First-principles data

Compound  Case  Method  Remark  Result
a-InGaZnO (In:Ga:Zn = 1:2:1)  O atom (bonded to 1 Ga and 3 Zn; 3.53 Å from the defect) at an O vacancy holding one H (charge -1; as H on metal; the missing O was bonded to 3 Ga; nearest metals Ga at 1.4 Å, Zn at 2.0 Å, Ga at 2.3 Å, Zn at 3.0 Å and Ga at 3.2 Å)  r2SCAN  not checked against measurements; a learned potential made the glass; metals trap two of the electrons, and in HSE06 such forms are almost never as stable as charge +1; without the cell's charged background, about 0.2 eV higher per unit of positive charge; with the core hole its sign may differ  initial-state O 1s core-level shift (CLS) from the mean O binding energy in the defect-free film -0.42 eV; initial-state chemical shift of the O 1s XPS binding energy from the same atom's defect-free value -0.05 eV
a-InGaZnO₄ (low density, 5.53 g/cc)  O atom (bonded to 1 In, 1 Ga and 2 Zn; 3.26 Å from the defect) at an O vacancy (charge +2; the missing O was bonded to 3 In; nearest metals In at 2.3 Å, In at 2.4 Å, In at 3.0 Å, Ga at 3.5 Å and In at 3.6 Å)  r2SCAN  not checked against measurements; a learned potential made the glass; includes a lasting rearrangement of the glass; without the cell's charged background, about 0.2 eV higher per unit of positive charge; with the core hole its sign may differ  initial-state O 1s core-level shift (CLS) from the mean O binding energy in the defect-free film 0.68 eV; initial-state chemical shift of the O 1s XPS binding energy from the same atom's defect-free value 0.09 eV
a-InGaZnO (In:Ga:Zn = 3:1:2)  O atom (bonded to 1 In, 1 Ga and 1 Zn; 3.96 Å from the defect) at interstitial H (charge +1; as a hydroxyl; nearest metals Ga at 2.7 Å, In at 2.8 Å, In at 2.8 Å, In at 2.8 Å and Zn at 2.9 Å)  r2SCAN  not checked against measurements; a learned potential made the glass; includes a lasting rearrangement of the glass; without the cell's charged background, about 0.2 eV higher per unit of positive charge; with the core hole its sign may differ  initial-state O 1s core-level shift (CLS) from the mean O binding energy in the defect-free film -0.35 eV; initial-state chemical shift of the O 1s XPS binding energy from the same atom's defect-free value -0.17 eV
amorphous InZnO_x (In/Zn = 2/1)  O atom (bonded to 3 In; 3.22 Å from the defect) at interstitial H (charge +1; as a hydroxyl; nearest metals Zn at 2.3 Å, In at 2.6 Å, In at 2.7 Å, In at 2.8 Å and In at 2.8 Å)  r2SCAN  not checked against measurements; a learned potential made the glass; without the cell's charged background, about 0.2 eV higher per unit of positive charge; with the core hole its sign may differ  initial-state O 1s core-level shift (CLS) from the mean O binding energy in the defect-free film -0.18 eV; initial-state chemical shift of the O 1s XPS binding energy from the same atom's defect-free value 0.21 eV
a-InGaZnO (In:Ga:Zn = 4:2:3)  O atom (bonded to 1 In, 1 Ga and 1 Zn; 3.74 Å from the defect) at an O vacancy (charge +2; the missing O was bonded to 1 Ga and 2 Zn; nearest metals Zn at 2.0 Å, Ga at 2.1 Å, Zn at 2.3 Å, In at 3.5 Å and Ga at 3.6 Å)  r2SCAN  not checked against measurements; a learned potential made the glass; without the cell's charged background, about 0.2 eV higher per unit of positive charge; with the core hole its sign may differ  initial-state O 1s core-level shift (CLS) from the mean O binding energy in the defect-free film -0.16 eV; initial-state chemical shift of the O 1s XPS binding energy from the same atom's defect-free value 0.26 eV
In₂O₃ with an amorphous structure  O atom (neighbours In at 2.07 Å (which has 5 O), In at 2.11 Å (5 O), In at 2.14 Å (6 O)), defect-free quenched configuration #3  r2SCAN  not checked against measurements; a learned potential made the glass  initial-state O 1s core-level shift (CLS) from the mean O binding energy in the defect-free film -0.09 eV
a-InGaZnO (In:Ga:Zn = 5:1:6)  O atom (neighbours Ga at 1.83 Å (which has 4 O), In at 2.07 Å (5 O), In at 2.19 Å (6 O)), defect-free quenched configuration #2  r2SCAN  not checked against measurements; a learned potential made the glass  initial-state O 1s core-level shift (CLS) from the mean O binding energy in the defect-free film -0.26 eV
a-InGaZnO (In:Ga:Zn = 1:1:2)  O atom (bonded to 1 In, 1 Ga and 1 Zn; to 2 In, 1 Ga and 1 Zn without the defect; 2.19 Å from the defect) at an O vacancy (charge +2; the missing O was bonded to 1 In, 1 Ga and 2 Zn; nearest metals Zn at 1.7 Å, In at 2.3 Å, Ga at 2.5 Å, Zn at 3.1 Å and Zn at 3.3 Å)  r2SCAN  not checked against measurements; a learned potential made the glass; includes a lasting rearrangement of the glass; without the cell's charged background, about 0.2 eV higher per unit of positive charge; with the core hole its sign may differ  initial-state O 1s core-level shift (CLS) from the mean O binding energy in the defect-free film 0.34 eV; initial-state chemical shift of the O 1s XPS binding energy from the same atom's defect-free value 0.56 eV
amorphous InZnO_x (In/Zn = 1/2)  O atom (neighbours Zn at 1.93 Å (which has 4 O), Zn at 2.00 Å (4 O), Zn at 2.17 Å (4 O), In at 2.23 Å (4 O); 2.59 Å from the defect) at interstitial H (charge -1; as H on metal; nearest metals Zn at 1.6 Å, In at 1.9 Å, Zn at 2.7 Å, Zn at 2.8 Å and Zn at 2.8 Å)  r2SCAN  not checked against measurements; a learned potential made the glass; the structure isn't a minimum in HSE06; usually not the lowest form at this charge; without the cell's charged background, about 0.2 eV higher per unit of positive charge; with the core hole its sign may differ  initial-state O 1s core-level shift (CLS) from the mean O binding energy in the defect-free film 0.37 eV; initial-state chemical shift of the O 1s XPS binding energy from the same atom's defect-free value 0.44 eV
a-InGaZnO (In:Ga:Zn = 1:4:1)  O atom (bonded to 2 Ga and 1 Zn; 3.13 Å from the defect) at an O vacancy holding one H (charge +1; as H on metal; the missing O was bonded to 1 In and 2 Ga; nearest metals Ga at 1.7 Å, Ga at 1.9 Å, In at 2.2 Å, Ga at 3.4 Å and In at 3.4 Å)  r2SCAN  not checked against measurements; a learned potential made the glass; without the cell's charged background, about 0.2 eV higher per unit of positive charge; with the core hole its sign may differ  initial-state O 1s core-level shift (CLS) from the mean O binding energy in the defect-free film 0.16 eV; initial-state chemical shift of the O 1s XPS binding energy from the same atom's defect-free value 0.00 eV
a-InGaZnO (In:Ga:Zn = 2:1:1)  O atom (bonded to 1 In, 1 Ga and 1 Zn; 2.66 Å from the defect) at interstitial H (charge -1; as H on metal; nearest metals In at 1.8 Å, Ga at 2.6 Å, Zn at 2.7 Å, Zn at 2.7 Å and In at 2.7 Å)  r2SCAN  not checked against measurements; a learned potential made the glass; usually not the lowest form at this charge; includes a lasting rearrangement of the glass; without the cell's charged background, about 0.2 eV higher per unit of positive charge; with the core hole its sign may differ  initial-state O 1s core-level shift (CLS) from the mean O binding energy in the defect-free film 0.16 eV; initial-state chemical shift of the O 1s XPS binding energy from the same atom's defect-free value -0.12 eV
amorphous GaZnO_x (Ga/Zn = 5/1)  O atom (bonded to 3 Ga; 3.38 Å from the defect) at an O vacancy holding one H (charge -1; as H on metal; the missing O was bonded to 3 Ga; nearest metals Ga at 1.6 Å, Ga at 1.8 Å, Ga at 2.1 Å, Ga at 3.4 Å and Ga at 3.4 Å)  r2SCAN  not checked against measurements; a learned potential made the glass; metals trap two of the electrons, and in HSE06 such forms are almost never as stable as charge +1; without the cell's charged background, about 0.2 eV higher per unit of positive charge; with the core hole its sign may differ  initial-state O 1s core-level shift (CLS) from the mean O binding energy in the defect-free film 0.17 eV; initial-state chemical shift of the O 1s XPS binding energy from the same atom's defect-free value -0.40 eV
a-InGaZnO (In:Ga:Zn = 2:2:1)  O atom (bonded to 2 In, 1 Ga and 1 Zn; 3.12 Å from the defect) at interstitial H (charge -1; as a hydroxyl; nearest metals Ga at 2.3 Å, In at 2.6 Å, In at 2.7 Å, Ga at 2.7 Å and In at 2.9 Å)  r2SCAN  not checked against measurements; a learned potential made the glass; the structure isn't a minimum in HSE06; metals trap two of the electrons, and in HSE06 such forms are almost never as stable as charge +1; without the cell's charged background, about 0.2 eV higher per unit of positive charge; with the core hole its sign may differ  initial-state O 1s core-level shift (CLS) from the mean O binding energy in the defect-free film -0.28 eV; initial-state chemical shift of the O 1s XPS binding energy from the same atom's defect-free value 0.10 eV
amorphous InGaO_x (In/Ga = 3/1)  O atom (neighbours Ga at 1.81 Å (which has 4 O), In at 2.04 Å (5 O), In at 2.22 Å (6 O); 2.91 Å from the defect) at an O vacancy holding one H (charge -1; as H on metal; the missing O was bonded to 1 In and 2 Ga; nearest metals Ga at 1.8 Å, In at 2.0 Å, Ga at 2.7 Å, Ga at 3.0 Å and Ga at 3.5 Å)  r2SCAN  not checked against measurements; a learned potential made the glass; it may ionize in a larger cell; metals trap two of the electrons, and in HSE06 such forms are almost never as stable as charge +1; without the cell's charged background, about 0.2 eV higher per unit of positive charge; with the core hole its sign may differ  initial-state O 1s core-level shift (CLS) from the mean O binding energy in the defect-free film -0.47 eV; initial-state chemical shift of the O 1s XPS binding energy from the same atom's defect-free value -0.94 eV
amorphous In-Ga-Zn oxide (In:Ga:Zn = 3:2:1)  O atom (bonded to 3 In; 2.71 Å from the defect) at interstitial H (charge +1; as a hydroxyl; nearest metals Zn at 2.4 Å, Ga at 2.5 Å, In at 2.6 Å, In at 2.9 Å and Ga at 3.0 Å)  r2SCAN  not checked against measurements; a learned potential made the glass; without the cell's charged background, about 0.2 eV higher per unit of positive charge; with the core hole its sign may differ  initial-state O 1s core-level shift (CLS) from the mean O binding energy in the defect-free film -0.28 eV; initial-state chemical shift of the O 1s XPS binding energy from the same atom's defect-free value 0.04 eV
amorphous In-Ga-Zn oxide (In:Ga:Zn = 1:1:4)  O atom (bonded to 1 Ga and 3 Zn; 3.99 Å from the defect) at an O vacancy (charge 0; the missing O was bonded to 4 Zn; nearest metals Zn at 1.7 Å, Zn at 1.8 Å, Zn at 2.0 Å, Zn at 2.1 Å and Zn at 2.8 Å)  r2SCAN  not checked against measurements; a learned potential made the glass; with the core hole its sign may differ  initial-state O 1s core-level shift (CLS) from the mean O binding energy in the defect-free film 0.69 eV; initial-state chemical shift of the O 1s XPS binding energy from the same atom's defect-free value 0.04 eV
amorphous InGaO_x (In/Ga = 2/1)  O atom (bonded to 2 In and 1 Ga; 2.62 Å from the defect) at an O vacancy (charge +2; the missing O was bonded to 2 In and 2 Ga; nearest metals Ga at 2.2 Å, In at 2.6 Å, In at 2.7 Å, Ga at 2.7 Å and Ga at 3.4 Å)  r2SCAN  not checked against measurements; a learned potential made the glass; without the cell's charged background, about 0.2 eV higher per unit of positive charge; with the core hole its sign may differ  initial-state O 1s core-level shift (CLS) from the mean O binding energy in the defect-free film 0.18 eV; initial-state chemical shift of the O 1s XPS binding energy from the same atom's defect-free value 0.32 eV
a-InGaZnO (In:Ga:Zn = 2:1:2)  O atom (bonded to 1 In and 3 Zn; 3.51 Å from the defect) at interstitial H (charge +1; as a hydroxyl; nearest metals Zn at 2.5 Å, Zn at 2.5 Å, Zn at 2.5 Å, In at 2.6 Å and In at 2.7 Å)  r2SCAN  not checked against measurements; a learned potential made the glass; the structure isn't a minimum in HSE06; without the cell's charged background, about 0.2 eV higher per unit of positive charge; with the core hole its sign may differ  initial-state O 1s core-level shift (CLS) from the mean O binding energy in the defect-free film -0.31 eV; initial-state chemical shift of the O 1s XPS binding energy from the same atom's defect-free value -0.18 eV
amorphous GaZnO_x (Ga/Zn = 1/2)  O atom (bonded to 1 Ga and 2 Zn; 3.60 Å from the defect) at an O vacancy holding one H (charge -1; as H on metal; the missing O was bonded to 2 Ga and 2 Zn; nearest metals Ga at 1.8 Å, Zn at 2.6 Å, Zn at 2.8 Å, Zn at 3.3 Å and Zn at 3.4 Å)  r2SCAN  not checked against measurements; a learned potential made the glass; metals trap two of the electrons, and in HSE06 such forms are almost never as stable as charge +1; includes a lasting rearrangement of the glass; without the cell's charged background, about 0.2 eV higher per unit of positive charge; with the core hole its sign may differ  initial-state O 1s core-level shift (CLS) from the mean O binding energy in the defect-free film -0.24 eV; initial-state chemical shift of the O 1s XPS binding energy from the same atom's defect-free value -0.16 eV
a-InGaZnO (In:Ga:Zn = 1:3:6)  O atom (neighbours Ga at 1.76 Å (which has 3 O), In at 2.08 Å (5 O), Zn at 2.11 Å (4 O); 3.23 Å from the defect) at an O vacancy (charge +2; the missing O was bonded to 2 Ga and 2 Zn; nearest metals Zn at 2.4 Å, Ga at 2.4 Å, Zn at 2.5 Å, Ga at 3.0 Å and Zn at 3.1 Å)  r2SCAN  not checked against measurements; a learned potential made the glass; without the cell's charged background, about 0.2 eV higher per unit of positive charge; with the core hole its sign may differ  initial-state O 1s core-level shift (CLS) from the mean O binding energy in the defect-free film 0.41 eV; initial-state chemical shift of the O 1s XPS binding energy from the same atom's defect-free value 0.62 eV
amorphous In-Ga-Zn oxide (In:Ga:Zn = 3:1:1)  O atom (neighbours Ga at 1.91 Å (which has 4 O), In at 2.16 Å (5 O), In at 2.18 Å (6 O), In at 2.33 Å (6 O); 2.5 Å from the defect) at an O vacancy (charge 0; the missing O was bonded to 3 In and 1 Ga; nearest metals In at 2.1 Å, In at 2.1 Å, Ga at 2.2 Å, In at 2.4 Å and In at 2.6 Å)  r2SCAN  not checked against measurements; a learned potential made the glass; it may ionize in a larger cell; with the core hole its sign may differ  initial-state O 1s core-level shift (CLS) from the mean O binding energy in the defect-free film 0.62 eV; initial-state chemical shift of the O 1s XPS binding energy from the same atom's defect-free value 0.59 eV